Simulation summary

According to PBE+D3, a neutral vacant H site (VH) (site 3 of 3) in orthorhombic LiCH3S3 (Pna21) (64-atom supercell, referenced to the pure elements) (remark: doubtful: it includes the strain energy of another functional's geometry) has a formation enthalpy of 1.71 eV.